{"formula": "Rb2Ti2O5", "sg": "C2/m, #12", "xc": "r2SCAN's bands and phonons, by Fröhlich's formula", "Fröhlich coupling α of the more strongly coupled carrier, with r2SCAN's phonons": 6.9}